Simulation summary

* hexagonal NbSi$_2$ (niobium disilicide) (P6$_2$22, no. 180), stoichiometric crystal: PBEsol + transition-state theory with r2SCAN vibrations (remark: the same calculation in r2SCAN missed its lab check on diffusion in compounds; a lower path may exist) Arrhenius activation energy at 300 °C of the net-transport (not tracer) diffusivity of Nb (in the basal plane) 6.55 eV, log10 of the net-transport (not tracer) diffusivity of Nb in cm²/s at 100 °C (in the basal plane) -88.5, log10 of the net-transport (not tracer) diffusivity of Nb in cm²/s at 300 °C (in the basal plane) -57.5, log10 of the net-transport (not tracer) diffusivity of Nb in cm²/s at 400 °C (in the basal plane) -49.0
* tetragonal Al$_3$Nb (niobium trialuminide) (I4/mmm, no. 139), 0.2 at.% excess Nb, D022 structure: PBEsol + transition-state theory with r2SCAN vibrations (remark: the same calculation in r2SCAN missed its lab check on diffusion in compounds; leaves out a mechanism that could be faster; a lower path may exist) Arrhenius activation energy at 300 °C of the net-transport (not tracer) diffusivity of Nb (in the basal plane) 2.53 eV, log10 of the net-transport (not tracer) diffusivity of Nb in cm²/s at 100 °C (in the basal plane) -38.3, log10 of the net-transport (not tracer) diffusivity of Nb in cm²/s at 300 °C (in the basal plane) -26.4, log10 of the net-transport (not tracer) diffusivity of Nb in cm²/s at 400 °C (in the basal plane) -23.1